r2SCAN meta-GGA predicts that the (001) surface of Li3Ba2NbN4 [C2/c] (ending in Li over BaN) has a surface energy per unit area of 0.92 J/m2.
r2SCAN+rVV10 with HSE06 band edges predicts that substitutional Li on the Cd site (Li(Cd)) in wurtz-kesterite Ag2CdSnS4 (in the growth that favours it most) (remark: further charges may be stable) has a formation energy for EF in the middle of the band gap of 0.34 eV.
r2SCAN+U gives the (010) facet of Ca2CoIrO6 [P21/c] (terminated by O over O, pattern: 2 of 2 that end so, from the bulk band edges) an electron affinity χ of 5.49 eV.
r2SCAN+rVV10 predicts that CrTaSe4 [P2/m] has a work function W of the 2D sheet of 5.49 eV, a layer thickness d (between outermost atomic centres) of 3.12 Å, a lattice strain on going from bulk to free-standing monolayer of 0.0 %, a bulk interlayer spacing of 6.30 Å and a shortest interlayer contact of 3.76 Å.
r2SCAN meta-GGA predicts that Ag diffusing interstitially in rhombohedral LiTaO3 [R3c] (q=+2, unpaired electrons: 1) has a ΔEm for migration in the (0 0 1) plane of 1.62 eV and a migration barrier ΔEm in all three dimensions (upper limit) of 2.14 eV.
r2SCAN meta-GGA gives the (10-11) surface of Sc2AsSe [R-3m] (ending in half a plane of Se over Sc) a surface energy per unit area of 1.07 J/m2.
r2SCAN meta-GGA gives the (001) facet of K3HSe2O8 [C2/c] (terminated by a half layer of K over K and 2 O, from the bulk band edges) an electron affinity χ of 1.37 eV.
r2SCAN with HSE06 band edges predicts that substitutional samarium on the silver site in 3R-silver aluminium oxide (remark: further charges may be stable) has a zero-phonon energy for hole capture at a centre of charge +1 of 2.08 eV, a Franck-Condon shift dFC for capture of a hole by a center of charge +1 of 0.22 eV, a photoluminescence peak energy for radiative recombination of a valence-band hole with the defect in charge state +1 of 1.86 eV and a free-to-bound emission linewidth at room temperature (hole capture in charge state +1) of 0.25 eV.
r2SCAN meta-GGA gives the (0001) facet of Sc2HfN2 [R-3m] (terminated by Sc over N) an azimuthally averaged tensile surface stress of 0.1 N/m.
r2SCAN meta-GGA gives the (110) facet of Mg4Al [Immm] (terminated by Mg4Al over Mg4Al) a work function φ of 3.75 eV.
r2SCAN meta-GGA gives the (010) facet of BaZrO3 [Imma] (terminated by BaO over ZrO2, from the bulk band edges) a valence band maximum below the vacuum level of 4.01 eV.
HSE06 hybrid DFT gives the (101) facet of Ti2Pt2GaSb [I-42d] (terminated by Pt over TiSb, Pt and TiGa, from the bulk band edges) an electron affinity χ of 3.38 eV.
r2SCAN with HSE06 band edges gives C vacancy in CaC2O4 [Pmna] (site 4h at 0 0.43 0.93, in the growth that favours it most) a formation energy at the VBM for charge state +2 of 2.21 eV, a formation energy at the VBM for charge state +1 of 2.08 eV, a formation energy at the VBM for charge state 0 of 3.23 eV, a formation energy at the VBM for charge state -1 of 7.15 eV and a formation energy at the VBM for charge state -2 of 12.21 eV.
r2SCAN meta-GGA predicts that a complex of a missing O atom and a missing O atom (V(O)–V(O)) in α-SnO [P4/nmm] has a metastable E(2+/+) - E_VBM of 0.04 eV and a metastable E(+/0) - E_VBM of 0.04 eV.
HSE06 hybrid DFT gives the (100) surface of Ba5ZrN4F2 [Amm2] (ending in BaF2 over Ba2N, from the bulk band edges) (remark: The ionisation energy lies outside the usual range, so it may be wrong) a valence band maximum below the vacuum level of 2.01 eV.
r2SCAN meta-GGA gives the (001) facet of La5Sn3O [I4/mcm] (terminated by a half layer of SnO over 2 La) an azimuthally averaged tensile surface stress of 0.0 N/m.
r2SCAN+rVV10 gives the (010) facet of SnS [Cmcm] (terminated by Sn over S) a surface energy per unit area of 0.11 J/m2.
r2SCAN on a learned potential's paths gives O migration by the vacancy mechanism in M-type GdTaO4 [C2/c] (charge: -2, path: the easiest) a migration energy barrier of 0.64 eV.
HSE06 hybrid DFT predicts that Al on Ga's site next to C on O's site in beta-Ga2O3 [C2/m] (remark: Al_Ga–C_O(+4) has rearranged away from the named sites; shallow levels aren't counted) has a highest stable q of 4 e.
r2SCAN+rVV10 with HSE06 band edges predicts that Si vacancy in ZnSiSb2 [I-42d] (in the growth that favours it most) (remark: further charges may be stable) has a formation energy for EF in the middle of the band gap of 1.52 eV.
r2SCAN meta-GGA gives C diffusing interstitially in zircon-type ZrSiO4 (q=-2) (remark: this method missed its lab check) a migration energy barrier in the [1 0 0] direction of 1.57 eV.
r2SCAN meta-GGA gives the (001) facet of PbPt2O4 [P-1] (terminated by a half layer of Pt over Pb) a Δz of surface Pt (positive away from the slab center) of -0.17 Å.
HSE06 hybrid DFT predicts that a missing S atom (V(S)) in Na2S2O3 [P21/c] (site 4e at 0.29 0.1 0.48) (remark: further charges may be stable) has an E(+/0) - E_VBM of 0.87 eV, a donor ionization energy (+/0) of 4.81 eV, an E(0/2-) - E_VBM of 4.47 eV and an E_CBM - E(0/2-) of 1.21 eV.
r2SCAN+rVV10 with HSE06 band edges predicts that Br on Se's site in CdSe [P63mc] (site 2b at 1/3 2/3 0.44, in the growth that favours it most) has a formation energy for EF in the middle of the band gap of -0.23 eV.